DFT results

At the r2SCAN meta-GGA level, Ag6PdF12 [R-3] shows a magnetic moment of 0.1 μB per atom.

According to r2SCAN meta-GGA, Ca4In2N [#141] has a mean atomic volume of 25 Å³/atom.

According to r2SCAN meta-GGA, Os2Zn2B [#63] has a calculated VBM–CBM gap of 0.0 eV.

At the r2SCAN meta-GGA level, Ag24Mg7CdF48 [P-1] (remark: the magnetic order is undecided) shows a magnetic moment of 0.1 μB per atom.